Simulation summary

Calculations on InCl₃ adsorbed on clean Si(100)-(2×2), primitive cell, buckled dimers (coverage 0.85 per nm², reacted: split into In (on Si) and 3 × Cl (on Si), 3 In-Cl bonds opened) with r²SCAN+rVV10 (remark: this method missed its lab check; counts from the monomer, though the vapour can be largely dimers; other products may be lower) yield a reactive adsorption energy from the gas (negative if exothermic) of -4.73 eV.